r2SCAN meta-GGA run on hexagonal ZrMn6Sn6 (space group P6/mmm) finished: sizes of spin moments (with spin-orbit coupling, Mn) = 3.60 μB
r2SCAN meta-GGA run on pyrite-type CoTe2 finished: sizes of spin moments (with spin-orbit coupling, Co) = 1.13 μB, net spin moment (with spin-orbit coupling) = 0.97 μB per formula unit